BaMnO$_{6}$W (P312, No. 149), -2% uniaxial strain parallel to [11$\bar{2}$0]
functional: PBEsol
lowest Γ-point phonon frequency excluding acoustic modes (imaginary reported as negative): 64.96 cm-1

Pb$_{5}$S$_{5}$Se$_{2}$Sn$_{2}$ (R3m, No. 160)
functional: r2SCAN
lowest Γ-point phonon frequency excluding acoustic modes (imaginary reported as negative): -32.70 cm-1

Sn3Si2Ge (Imm2), -1.5% biaxial strain in the (001) plane, other dimensions held
functional: PBEsol
lowest Γ-point phonon frequency excluding acoustic modes (imaginary reported as negative): 54.16 cm-1

HO$_{2}$PbV (P4/mmm, No. 123), constrained to the BaVO$_{2}$H lattice
functional: HSE06
lowest Γ-point phonon frequency excluding acoustic modes (imaginary reported as negative): -170.6 cm-1

zinc metagermanate (P$\bar{1}$, No. 2)
functional: r2SCAN
lowest Γ-point phonon frequency excluding acoustic modes (imaginary reported as negative): 71.93 cm-1
average high-frequency dielectric constant: 3.118
long-wavelength refractive index n$_{∞}$ averaged over polarisation directions: 1.766

Mg$_{3}$S$_{5}$SeZn$_{3}$ (P3m1, No. 156)
functional: PBEsol
lowest Γ-point phonon frequency excluding acoustic modes (imaginary reported as negative): 32.50 cm-1
average high-frequency dielectric constant: 5.255
Tr(κ$_{L}$)/3 at 300 K: 10.34 W/m-K
κ$_{L}$ (⊥ c, 300 K): 12.60 W/m-K
mean κ$_{lat}$ of the monoisotopic crystal at T = 300 K: 10.73 W/m-K
long-wavelength refractive index n$_{∞}$ averaged over polarisation directions: 2.292

TlAuI2 (C2/m)
functional: r2SCAN
lowest Γ-point phonon frequency excluding acoustic modes (imaginary reported as negative): 26.56 cm-1
average high-frequency dielectric constant: 5.097
long-wavelength refractive index n$_{∞}$ averaged over polarisation directions: 2.258

Mo$_{2}$S$_{2}$Se$_{4}$W (Cm, No. 8)
functional: PET-OMat-S+D3(BJ) (machine-learned potential)
lowest Γ-point phonon frequency excluding acoustic modes (imaginary reported as negative): 93.69 cm-1

Li$_{4}$P$_{2}$Sr (R$\bar{3}$m, No. 166)
functional: PBEsol
lowest Γ-point phonon frequency excluding acoustic modes (imaginary reported as negative): 118.5 cm-1

GePV (I4mm, No. 107)
functional: LDA
lowest Γ-point phonon frequency excluding acoustic modes (imaginary reported as negative): 189.2 cm-1

PS$_{2}$Sc (C2/c, No. 15)
functional: PBEsol
lowest Γ-point phonon frequency excluding acoustic modes (imaginary reported as negative): -165.2 cm-1

MgZnAl (F-43m)
functional: GAM
lowest Γ-point phonon frequency excluding acoustic modes (imaginary reported as negative): 233.2 cm-1

MoO$_{6}$Zn$_{3}$ (R3, No. 146), -1% isotropic strain within the (0001) plane
functional: PBEsol
lowest Γ-point phonon frequency excluding acoustic modes (imaginary reported as negative): 61.71 cm-1
average high-frequency dielectric constant: 6.423
long-wavelength refractive index n$_{∞}$ averaged over polarisation directions: 2.534
linear birefringence (e-ray index minus o-ray index): -0.081

Cu2ZnPbSe4 (I-4)
functional: PET-OMat-S (machine-learned potential)
lowest Γ-point phonon frequency excluding acoustic modes (imaginary reported as negative): 56.96 cm-1

FH$_{3}$K$_{2}$Mg (Immm, No. 71), +2% biaxial (001) strain at constant perpendicular cell length
functional: r2SCAN+D3(BJ)
lowest Γ-point phonon frequency excluding acoustic modes (imaginary reported as negative): 110.8 cm-1
average high-frequency dielectric constant: 2.610
long-wavelength refractive index n$_{∞}$ averaged over polarisation directions: 1.615

Al$_{2}$BGaP$_{4}$ (P3m1, No. 156)
functional: r2SCAN
lowest Γ-point phonon frequency excluding acoustic modes (imaginary reported as negative): 79.27 cm-1

BaCu$_{2}$Te$_{2}$ (P$\bar{3}$m1, No. 164), constrained to the SrCu$_{2}$Te$_{2}$ lattice
functional: SevenNet-l3i5 (machine-learned potential)
lowest Γ-point phonon frequency excluding acoustic modes (imaginary reported as negative): 34.24 cm-1

AsCTi$_{2}$ (P6$_{3}$/mmc, No. 194)
functional: SevenNet-0 (machine-learned potential)
lowest Γ-point phonon frequency excluding acoustic modes (imaginary reported as negative): 101.1 cm-1

alpha-Sn (Fd-3m), +0.5% biaxial strain in the (110) plane
functional: PET-OMat-S (machine-learned potential)
lowest Γ-point phonon frequency excluding acoustic modes (imaginary reported as negative): 175.3 cm-1

zirconium trisulphide (P2$_{1}$/m, No. 11), -1.5% uniaxial strain parallel to [010]
functional: PET-OMat-S+D3(BJ) (machine-learned potential)
lowest Γ-point phonon frequency excluding acoustic modes (imaginary reported as negative): 75.06 cm-1

Hf$_{2}$OTi$_{2}$ (P4/mmm, No. 123)
functional: PBEsol
lowest Γ-point phonon frequency excluding acoustic modes (imaginary reported as negative): 126.3 cm-1

CsPZn (P6$_{3}$/mmc, No. 194)
functional: PET-OMat-S (machine-learned potential)
lowest Γ-point phonon frequency excluding acoustic modes (imaginary reported as negative): 35.75 cm-1
Tr(κ$_{L}$)/3 at 300 K: 2.147 W/m-K
κ$_{L}$ (⊥ c, 300 K): 2.826 W/m-K
lattice thermal conductivity in the c direction at 300 K: 0.789 W/m-K
mean κ$_{lat}$ of the monoisotopic crystal at T = 300 K: 2.206 W/m-K

Heusler FeCo2Ge (Fm-3m), +0.8% uniaxial strain along [111]
functional: PBEsol
lowest Γ-point phonon frequency excluding acoustic modes (imaginary reported as negative): 204.9 cm-1

ordered InP$_{0.25}$Sb$_{0.75}$ (P$\bar{4}$m2, No. 115)
functional: PET-OMat-S+D3(BJ) (machine-learned potential)
lowest Γ-point phonon frequency excluding acoustic modes (imaginary reported as negative): 28.27 cm-1
Tr(κ$_{L}$)/3 at 300 K: 7.318 W/m-K
κ$_{L}$ (⊥ c, 300 K): 7.868 W/m-K
lattice thermal conductivity in the c direction at 300 K: 6.217 W/m-K
mean κ$_{lat}$ of the monoisotopic crystal at T = 300 K: 7.351 W/m-K